DFT results

Sn at the (101̄1)[12̄10] symmetric tilt grain boundary of hcp Ru, one segregated atom for every 0.66 nm² of boundary
functional: r²SCAN
remark: this method missed its lab check
E_seg at the most favorable segregation site, relative to a substitutional site in bulk Ru (negative if bound): -0.23 eV

phosphorus at the coincidence-lattice interface of ruthenium (0001) with the nitrogen-terminated (111) face of TiN, one solute atom per 1.01 nm², with TiN strained 0.3% and 0.3% to fit a 16:13 surface-cell match at 13.9° rotation
functional: RPBE
remark: not checked against measurements; an idealized interface, with no sites tried inside the TiN
E_seg at the most favorable segregation site, relative to a substitutional site in bulk Ru (negative if bound): -0.82 eV